DFT results

all-amorphous HfO2-on-In2O3 stack, Hf atom (bonded to 6 O at 2.03 to 2.36 Å; 3.1 Å from the defect's centre; 0.5 Å into the amorphous HfO2 from the interface) at an O vacancy with added N (charge +4; spin moment 1 μB; 0.3 Å into the amorphous In2O3 from the interface) in a stack / PBEsol ΔSCF on HSE06 geometries (remark: atoms' shifts narrowly missed their lab check; one small model of the interface; includes a wider rearrangement of the stack; atoms move off their sites; the frozen core made Hf's shifts 21% too large in test molecules) / initial-state term of the Hf 4f XPS chemical shift, measured from the mean peak position within the amorphous HfO2 layer of the model without the defect: 0.57 eV / final-state relaxation component of the hafnium 4f photoemission shift from the average line inside the amorphous HfO2 before the defect is introduced: -0.10 eV